First-principles data

## PbSnSSe in R3m
PET-MAD-S 1.6 (machine-learned potential) results
average volume per atom: 27.1 A^3/atom

## Hg1 Se2 Zn1 in Cm, at 4 GPa
r²SCAN results
lattice parameter a: 13.56 Å
b: 4.065 Å
unit-cell edge length c: 7.159 Å
crystal density: 7.234 g/cm³
average nearest-neighbor distance: 2.456 Å

## Li2InGaO4 in I-4, at 3 GPa
HSE results
lowest zone-center optical phonon frequency (negative if imaginary): 160.2 cm^-1

## Br3 H3 S3 Ti1 Zr2 in Cm
mTASK results
remark: doubtful
hole effective mass (harmonic mean over directions): 0.982 m0

## Li1 O4 Rb1 Se1 in F-43m, on the lattice of CsLiSeO4
HSE06+BSE results
binding energy of the lowest Q = 0 exciton: 2.606 eV
lowest dipole-allowed exciton energy: 4.888 eV
index of refraction at 589 nm (excitons included): 1.585

## Bi2 S3 Sb2 Se3 in R3m
r²SCAN results
remark: doubtful: it includes the strain energy of another functional's geometry
formation enthalpy: -0.31 eV/atom

## Bi1 K1 Te2 in R3m
PET-MAD-S 1.6 (machine-learned potential) results
average κ_L at 300 K: 1.153 W m⁻¹ K⁻¹
lattice thermal conductivity perpendicular to the c axis at 300 K: 1.247 W m⁻¹ K⁻¹
κ_L along the c axis at 300 K: 0.965 W m⁻¹ K⁻¹
directionally averaged lattice thermal conductivity at 300 K without isotope scattering: 1.157 W m⁻¹ K⁻¹

## Cu2 Ge1 Se2 Te2 Zn1 in P1
r²SCAN results
remark: doubtful: the gap is so narrow that the bands may be inverted
conduction-band effective mass: 0.23 m0